{"compound": "phosphorus at the coincidence-lattice interface between Ru(0001) and the N-terminated (000-1) face of wurtzite-structure AlN", "system": "1 solute per 0.76 nm², 4:3 surface unit cell match, twist angle 30°, AlN strain 0.5% and 0.5%", "method": "RPBE", "remark": "not checked against measurements; an idealized interface, with no sites tried inside the AlN", "segregation energy at the preferred site with respect to the substitutional position in bulk Ru (negative = exothermic) [eV]": -1.70}
{"compound": "interfacial Sn in the Ru(0001)/Ti(0001) coincidence cell", "system": "Γ = 1/1.01 atoms/nm², 16:13 interface supercell, twisted by 13.9°, Ti lattice strained 2.2% and 2.2%", "method": "r²SCAN", "remark": "not checked against measurements; an idealized interface, with no sites tried inside the Ti", "segregation energy at the preferred site with respect to the substitutional position in bulk Ru (negative = exothermic) [eV]": -0.61}
{"compound": "argon impurity at the (10-11)[1-210] symmetric tilt boundary in hexagonal close-packed ruthenium", "system": "solute on the Ru site 2.3 Å away from the interface plane, boundary area of 0.66 nm² per solute atom", "method": "r²SCAN", "remark": "this method missed its lab check", "segregation energy relative to a substitutional site in bulk Ru (negative = favorable segregation) [eV]": -0.96}
{"compound": "Mg segregated to the coincidence interface between Ru(0001) and N-terminated TaN(0001) in the WC structure", "system": "1 solute per 1.01 nm², 16:13 surface unit cell match, twist angle 13.9°, TaN strain 2.2% and 2.2%", "method": "r²SCAN", "remark": "not checked against measurements; an idealized interface, with no sites tried inside the TaN", "segregation energy at the preferred site with respect to the substitutional position in bulk Ru (negative = exothermic) [eV]": -2.26}
{"compound": "molybdenum at the coincidence-lattice interface between the (0001) face of Ru and the (001) face of TiN", "system": "1 solute per 1.01 nm², 16:11 surface unit cell match, twist angle 4.3°, TiN strain 3.1% and -0.2%", "method": "RPBE", "remark": "not checked against measurements; an idealized interface, with no sites tried inside the TiN", "segregation energy at the preferred site with respect to the substitutional position in bulk Ru (negative = exothermic) [eV]": -0.30}
{"compound": "Mn at the coincidence interface of Ru(0001) with bcc Ta(110)", "system": "one solute atom per 0.76 nm², matched at 6:5 surface cells, rotated by 19.5°, Ta strained by 0.2% and -1.8%", "method": "r²SCAN", "remark": "not checked against measurements; an idealized interface, with no sites tried inside the Ta", "segregation energy at the preferred site with respect to the substitutional position in bulk Ru (negative = exothermic) [eV]": -0.16}
{"compound": "Cl at the coincidence interface between Ru(0001) and bilayer graphene", "system": "1 solute per 0.82 nm², 13:16 surface-cell coincidence, twist 13.9°, graphene strain -1% and -1%", "method": "rev-vdW-DF2", "remark": "not checked against measurements; an idealized interface, with no sites tried inside the graphene", "segregation energy at the preferred site with respect to the substitutional position in bulk Ru (negative = exothermic) [eV]": -2.89}
{"compound": "In at the Ru(0001)/β-Si3N4(0001) coincidence interface", "system": "substituting on the most compressed Ru site, one solute atom per 1.58 nm², matched at 25:3 surface cells, rotated by 30°, Si3N4 strained by 2.6% and 2.6%", "method": "r²SCAN", "remark": "not checked against measurements; an idealized interface, with no sites tried inside the Si3N4", "segregation energy relative to a substitutional site in bulk Ru (negative = favorable segregation) [eV]": -0.03}